## the aqueous cleavage of the Zr-O bond of Zr(OH)F2-OZr(OH)3 (a cluster model of ZrO2) by HCl, 3 further explicit waters, etchant at 1 mol/L, its parts already together, a path on which the metal first binds the new group
ωB97M-V/C-PCM//B3LYP-D4 results
remark: this method missed its lab check; includes the metal's uptake of water; the metal may hold too few waters; forms with a further bridge, which can be much lower, were left out
Gibbs energy of the reactant complex relative to the separated reactants (25 °C): -144.7 kJ/mol
Gibbs energy of the first transition state relative to the separated reactants (Zr-Cl forms, 25 °C): -123.3 kJ/mol
Gibbs energy of the intermediate relative to the separated reactants (with the bond whole and a new group other than water on the metal, 25 °C): -187.1 kJ/mol
Gibbs energy of the second transition state relative to the separated reactants (Zr-O breaks, 25 °C): -125.4 kJ/mol
Gibbs energy of the product complex relative to the separated reactants (25 °C): -144.9 kJ/mol

## aqueous-phase HF₂⁻ + Ge(OGeH₃)(GeH₃)₂-GeH₃ step cleaving the Ge-Ge bond (cluster representation of germanium with native oxide), 3 extra explicit H2O, [etchant] = 1 M, direct route, no adduct
ωB97M-V/C-PCM//B3LYP-D4 results
remark: this method missed its lab check
Gibbs energy of the reactant complex relative to the separated reactants (25 °C): 32.8 kJ/mol
Gibbs energy of the first transition state relative to the separated reactants (Ge-F forms and Ge-Ge breaks, 25 °C): 126.3 kJ/mol
Gibbs energy of the intermediate relative to the separated reactants (with the bond broken and a new group on the center, 25 °C): 113.9 kJ/mol
Gibbs energy of the second transition state relative to the separated reactants (H transfer, 25 °C): 138.3 kJ/mol
Gibbs energy of the product complex relative to the separated reactants (25 °C): 16.0 kJ/mol

## wet hydrolysis step breaking the Si–C bond of Si(OH)₃–C₆H₅, a low-k film cluster model with or without prior plasma exposure, microsolvated by 3 additional waters, in pure water, direct adduct-free channel
LC-ωPBE-D3(BJ)/SMD//B3LYP-D4 results
remark: this method missed its lab check
Gibbs energy of the reactant complex relative to the separated reactants (25 °C): 8.3 kJ/mol
Gibbs energy of the transition state relative to the separated reactants (Si-O forms, Si-C breaks and 4 H transfers, 25 °C): 166.7 kJ/mol
Gibbs energy of the product complex relative to the separated reactants (25 °C): -78.3 kJ/mol

## breaking of the silicon–silicon bond in SiH₃-SiH₃ (a molecular model of silicon) by the OH⁻ ion in water, 6 additional explicit water molecules, 1 M etchant, associative mechanism
DLPNO-CCSD(T)/CBS//B3LYP-D4 plus ωB97M-V/SMD solvation results
remark: this method missed its lab check
Gibbs energy of the reactant complex relative to the separated reactants (25 °C): 27.9 kJ/mol
Gibbs energy of the first transition state relative to the separated reactants (Si-O forms and H transfer, 25 °C): 53.6 kJ/mol
Gibbs energy of the first intermediate relative to the separated reactants (adduct, 25 °C): 45.8 kJ/mol
Gibbs energy of the second transition state relative to the separated reactants (Si-Si breaks, 25 °C): 49.5 kJ/mol
Gibbs energy of the second intermediate relative to the separated reactants (with the bond broken and a new group on the center, 25 °C): 31.6 kJ/mol
Gibbs energy of the third transition state relative to the separated reactants (H transfer, 25 °C): 33.4 kJ/mol